DFT results

DFT (r2SCAN) gives orthorhombic Ag₂Cu₃Al₈(110) (space group Cmmm, No. 65) (d_slab = 13.7 Å) a mean distance to the nearest neighbour of 2.490 Å, a distance between the film's outermost nuclei of 11.89 Å and a shortest distance between two atoms of 2.432 Å. DFT (r2SCAN) gives orthorhombic Ti₃MoRh(001) (space group Cmcm, No. 63) (d_slab = 6.6 Å) a mean distance to the nearest neighbour of 2.595 Å, a distance between the film's outermost nuclei of 4.347 Å and a shortest distance between two atoms of 2.559 Å. DFT (r2SCAN) predicts that the (101) surface of Ti2TaCo3 (space group P4/mmm) (5.5 Å film) has a mean distance to the nearest neighbour of 2.379 Å, a distance between the film's outermost nuclei of 4.294 Å and a shortest distance between two atoms of 2.306 Å. DFT (PBEsol) predicts that a (010)-oriented film of Bi₅Sb₇ (approximately 13 Å in thickness, {11-20}-oriented in the parent hexagonal frame, tin in place of the outermost antimony) has a mean distance to the nearest neighbour of 2.982 Å, a height between the outermost atoms of 11.69 Å and a distance from a replaced site to the nearest atom of the rest of the film of 2.915 Å.